First-principles data

compound & space group & system & theory & result \\
\hline
YCu3Zn2 & Cmmm & - & DFT (PBEsol) & average DOS within approximately ±0.2 eV of the Fermi level 0.554 states/eV per atom; G$_{Hill}$ 51.18 GPa; Young's modulus E in the Hill approximation 133.5 GPa; Drude ħω_p (rms average over x, y and z) 5.737 eV; product of resistivity and electron mean free path, averaged over directions 9.610 10⁻¹⁶ Ω m²; VRH Poisson's ratio 0.304 \\
HfV3P2 & I4mm & +1.5% biaxial strain in the (110) plane, other dimensions held & hybrid DFT (HSE06) & lowest zone-centre optic mode frequency (negative when imaginary) 102.5 1/cm \\
SrAg3AlGa & P63/mmc & - & DFT (r2SCAN) & theoretical density 6.787 g/cm³; average nearest-neighbour interatomic distance 2.821 Å; cell parameter a 5.786 Å; c 8.572 Å; average distance between Ga and its 6 nearest neighbours 2.717 Å; average distance between Al and its 6 nearest neighbours 2.717 Å \\
SrCu & Cmcm & - & DFT (r2SCAN) & lowest zone-centre optic mode frequency (negative when imaginary) 95.07 1/cm; electron-phonon coupling strength λ 0.228; mean free path of electrons at 300 K 12.34 nm \\
TaVAu6 & Cmmm & - & PBEsol+SOC & magnetic moment per atom 0.26 μ_B/atom \\
epsilon-InNi & P6/mmm & - & DFT (r2SCAN) & average DOS within approximately ±0.2 eV of the Fermi level 0.474 states/eV per atom; Drude ħω_p (rms average over x, y and z) 5.167 eV; in-plane Drude plasma frequency 2.969 eV; Drude plasma frequency for light polarized along c 7.903 eV; product of resistivity and electron mean free path, averaged over directions 13.35 10⁻¹⁶ Ω m²; ρ$_{0λ}$ within the basal plane 33.07 10⁻¹⁶ Ω m² \\
CoPtO$_{2}$ delafossite & - & - & BEEF-vdW & average DOS within approximately ±0.2 eV of the Fermi level 0.224 states/eV per atom; average electron speed at the Fermi level 4.830 10⁵ m/s \\
M'-LuTaO4 & P2/c & -2.4% biaxial strain in the (100) plane & hybrid DFT (HSE06) & theoretical band gap E$_{g}$ 5.66 eV \\